DFT results

compound	symmetry	case	functional	result
tetragonal Na2ThOs4Si4	I4/mmm, tetragonal	-	r2SCAN	magnetic moment 0.00 μB per atom
tetragonal W5Ge3	P4mm, tetragonal	-	r2SCAN	magnetic moment 0.00 μB per atom
orthorhombic Ir2SnTe	Pmmn, orthorhombic	(0 0 1) surface, slab: large	RPBE	adsorption energy of H by RPBE -0.44 eV; adsorption energy of S by RPBE -0.32 eV; adsorption energy of H less that of S by RPBE -0.12 eV
triclinic CsLi2TlTiO4	P1, triclinic	-	r2SCAN+rVV10	share of the equilibrium shape on its main form of face 25 %